## BiPtTe (P3m1)
r2SCAN+rVV10 results
ω_p (maximum over directions): 6.40 eV

## CoTe2 (P-3m1)
r2SCAN results
phonon-limited resistivity along the most conductive direction at 300 K: 21.39 μΩ-cm

## Pt3PbBi2 (R-3m)
r2SCAN+rVV10 results
average volume per atom: 25.4 Å³ per atom

## AlPS4 (P-42c)
r2SCAN+rVV10 results
highest Γ-point phonon frequency without LO–TO splitting: 597 cm-1
wavenumber of the most intense Raman band in the 120–400 cm⁻¹ region: 145 cm-1
scattering efficiency S of the strongest band at Raman shifts from 120 to 400 cm⁻¹: 502.6 10⁻⁹ per cm and steradian
total Raman dS/dΩ (non-LO modes, 120–400 cm⁻¹): 1226.7 10⁻⁹ per cm and steradian
integrated intensity of the strongest Raman peak between 120 and 400 cm⁻¹ relative to the whole spectrum: 21 %